Formula, Symmetry, Method, Shear modulus [GPa], Young's modulus [GPa]
hexagonal MnV2N3, "P-62m, no. 189", r2SCAN, 224, 523